Computed values

When CaLuHf<sub>2</sub>N<sub>4</sub> (R-3m, rhombohedral) (wavelength: 1240, thickness: 10) is calculated with r²SCAN, from the optical spectrum, the plasma energy of the free electrons is 4.51 eV.
We ran r²SCAN, from the optical spectrum on ScHf<sub>2</sub>Ta<sub>3</sub>C<sub>6</sub> (C2/m, monoclinic) and found that its plasma energy of the free electrons is 5.74 eV.
We ran r²SCAN, from the optical spectrum on La<sub>4</sub>MgRu (F-43m, cubic) and found that its plasma energy of the free electrons is 1.28 eV.
We ran r²SCAN+rVV10, from the optical spectrum on Y2MnTe7 (Cmcm) (wavelength: 633, thickness: 10) and found that its plasma energy of the free electrons is 5.35 eV.
When Lu2ZrN3 (P-3m1) is calculated with r²SCAN, from the optical spectrum, the plasma energy of the free electrons is 4.77 eV.
When MgPtSn (P63mc) is calculated with r²SCAN, from the optical spectrum, the plasma energy of the free electrons is 6.71 eV.
We ran r²SCAN, from the optical spectrum on Cu37Ga9Si6 (P3) and found that its plasma energy of the free electrons is 4.90 eV.
We ran r²SCAN+rVV10, from the optical spectrum on ScS (P6<sub>3</sub>/mmc, hexagonal) and found that its plasma energy of the free electrons is 3.99 eV.